First-principles data

RPBE//rev-vdW-DF2 predicts that the elementary step Si$_2$H$_6$* + F* → SiH$_3$SiH$_2$* + HF* on C49-phase TiSi$_2$(021) with Si termination (axis order a < c < b) (remark: a lower path, on which other bonds change too, may exist) has an E$_a$ relative to separately adsorbed reactants of 1.31 eV.
RPBE//rev-vdW-DF2 predicts that the reaction cyclo[C(CHC)CHCHCHCHCH]* + O* → cyclo[C(CC)CHCHCHCHCH]* + OH* on Mo(111) has an E$_a$ relative to separately adsorbed reactants of 1.54 eV.
rev-vdW-DF2 predicts that the reaction SiI* + H* → HI* + Si* on Si-terminated ZrSi2(021) (axes c < a < b) (remark: this method missed its lab check; a lower path, on which other bonds change too, may exist; only an estimate, as no saddle converged) has an E$_a$ relative to separately adsorbed reactants of 1.62 eV.
rev-vdW-DF2 predicts that the reaction HI* + O* → OH* + I* on Ni/Si-terminated NiSi(010) (axes b < a < c) (remark: this method missed its lab check; a lower minimum lies just before the saddle) has an E$_a$ relative to separately adsorbed reactants of 0.11 eV.
RPBE//rev-vdW-DF2 gives the reaction CHCHC(CHC)CHC* + O* → CCHC(CHC)CHC* + OH* on Co(0001) an E$_a$ relative to separately adsorbed reactants of 1.28 eV.
r²SCAN+rVV10//rev-vdW-DF2 gives the conversion of adsorbed CCH$_2$CHC and adsorbed oxygen into adsorbed CCHCHC and adsorbed OH on Ir(111) (remark: the same calculation in rev-vdW-DF2 missed its lab check) an E$_a$ relative to separately adsorbed reactants of 1.64 eV.
r²SCAN+rVV10//rev-vdW-DF2 gives the elementary step Rh(CH$_2$CHCH$_2$)$_3$* + H* ⟶ Rh(CH$_2$CHCH$_2$)$_2$* + CH$_3$CHCH$_2$* on H-precovered Rh(111) at 12.7 H per nm² (supercell area of 1.57 nm²) (remark: the same calculation in rev-vdW-DF2 missed its lab check on clean surfaces' barriers; the path may rise further; only an estimate, as no saddle converged; the slab's lower magnetic state isn't used) an E$_a$ relative to separately adsorbed reactants of 0.50 eV.
RPBE//rev-vdW-DF2 gives cyclo[C(CHC)CHCHCHCHCH]_ad + O_ad → cyclo[C(CHC)CHCCHCHCH]_ad + OH_ad on the (10-11) surface of Ru (remark: close to its periodic image, so may depend on the cell's size) an E$_a$ relative to separately adsorbed reactants of 2.01 eV.
RPBE//rev-vdW-DF2 predicts that the reaction Ni(tmeda)* + O* → Ni(CH3N(CH3)CH2CHN(CH3)CH3)* + OH* on Ni(111) (tmeda: tetramethylethylenediamine) (remark: a lower minimum lies just before the saddle) has an E$_a$ relative to separately adsorbed reactants of 1.85 eV.
RPBE//rev-vdW-DF2 predicts that the step in which adsorbed AlH$_2$ and adsorbed CoCl$_2$ react to give adsorbed AlH$_2$Cl and adsorbed CoCl on Al/Co-terminated CoAl(110) (remark: the saddle is only one stage's, and another may be higher; DFT didn't follow the whole path; the top lies below the separated reactants or products) has an E$_a$ relative to separately adsorbed reactants of -0.28 eV.
RPBE//rev-vdW-DF2 predicts that the reaction H2* + F* → HF* + H* on Si-terminated tetragonal WSi2(112) has an E$_a$ relative to separately adsorbed reactants of 1.82 eV.
r²SCAN+rVV10//rev-vdW-DF2 predicts that the reaction TiBr4* + Al* → TiBr3* + AlBr* on Al-terminated Al3Ti(110) (remark: the same calculation in rev-vdW-DF2 missed its lab check; may include the slab's own magnetism; the program warned about an electronic state) has an E$_a$ relative to separately adsorbed reactants of 0.61 eV.
r²SCAN+rVV10//rev-vdW-DF2 predicts that the reaction TiCpCl2* + AlH3Cl* → TiHCpCl2* + AlH2Cl* on Al-terminated γ-TiAl(110) (remark: the same calculation in rev-vdW-DF2 missed its lab check; the energy of spin polarization is rev-vdW-DF2's; a bond is so stretched that an adsorbate may be little more than its pieces; the barrier may be far too high, as the path may not begin at the reactant's lowest pose; the slab's lower magnetic state isn't used; further bonds break past the saddle) has an E$_a$ relative to separately adsorbed reactants of 0.37 eV.